Compound; Space group; Functional; Birefringence; Index of refraction
monoclinic TlAu2ScCl6; C2/m; HSEsol, of the electrons alone, at long wavelengths; 0.192; 1.757
InAl7N8; Cm; r2SCANh, of the electrons alone, at long wavelengths; 0.042; 2.085
rhombohedral Mg3Al3N5; R3m; r2SCAN, of the electrons alone, at long wavelengths; 0.094; 2.112
tetragonal Ga4GeSe4; I-4; r2SCANh, of the electrons alone, at long wavelengths; 0.035; 2.793